[r2SCAN+rVV10 shifted to the HSE06 gap] ordered Cs₀.₂₅K₀.₇₅Br [Cmmm]: direct absorption onset at α = 1 μm⁻¹ = 5.56 eV, calculated absorption onset relative to the band gap = 0.04 eV, direct absorption onset at α = 10 μm⁻¹ = 6.38 eV, linear absorption coefficient (direct transitions, 589 nm) = 0.00 per μm, ideal PCE at 0.5 μm absorber thickness (direct transitions only) = 0.0 %
[r2SCAN+rVV10 shifted to the HSE06 gap] NpAgCsS₃ [Cmcm]: refractive index at 589 nm for light polarized along a = 3.02, refractive index at 589 nm for light polarized along b = 2.31, refractive index at 589 nm for light polarized along c = 2.98
[r²SCAN] CZTSe [I4̄2m]: n(Cu 3d) per atom summed over filled states = 9.8, centre of gravity of the occupied Cu 3d states with respect to the Fermi energy = -1.97 eV, n(Zn 3d) per atom summed over filled states = 10, centre of gravity of the occupied Zn 3d states with respect to the Fermi energy = -7.46 eV, n(Sn 5s) per atom summed over filled states = 1.3, centre of gravity of the occupied Sn 5s states with respect to the Fermi energy = -8.63 eV
[r2SCAN+rVV10] Rh₂Ba₈F [C2/m]: incompressibility = 10 GPa
[r²SCAN] PdCo₅ [Cmmm]: real part of the dielectric constant at a wavelength of 633 nm = -11, optical dielectric constant (imaginary part, 633 nm) = 23
[r²SCAN] Pd₃Mg₂Ca₃ [P6₃/mcm]: average atomic basin volume of calcium from Bader analysis = 15.6 Å³, average atomic basin volume of magnesium from Bader analysis = 7.7 Å³, average atomic basin volume of palladium from Bader analysis = 38.9 Å³
[r2SCAN+rVV10 shifted to the HSE06 gap] CuLa₂NaS₄ [Cmcm]: static index of refraction (electronic only) = 2.38, ε_inf = 5.64, real part of the complex refractive index at 589 nm = 2.55, static electronic birefringence = 0.124, refractive-index anisotropy at 589 nm = 0.151, direct absorption onset at α = 1 μm⁻¹ = 2.30 eV
[r2SCAN+U] vanadium dioxide(B) [C2/m]: volume-normalised absorption cross-section of a small spherical particle in water over 400–700 nm = 8.3 μm²/μm³, volume-normalised absorption cross-section of a small spherical particle in water over 700–1350 nm = 7.8 μm²/μm³